DFT results

| Crystal | System | Method | Remark | E − Ev of Si for the vertical 0 → -1 transition [eV] | Franck-Condon relaxation energy in charge state -1 after the vertical transition from 0 [eV] | E − Ev of Si for the vertical -1 → 0 transition [eV] | Franck-Condon relaxation energy in charge state 0 after the vertical transition from -1 [eV] | Mass-weighted structural difference between the equilibrium geometries in charge states 0 and -1 [amu^½ Å] |
|---|---|---|---|---|---|---|---|---|
| N on Si's site near the interface of SiO2 on Si(001) | 8.9 Å into the Si from interface 1, at a site bonded to 4 Si | DFT-HSE06 | one site in one model; this method missed its lab check | 1.13 | 0.21 | 0.62 | 0.30 | 2.2 |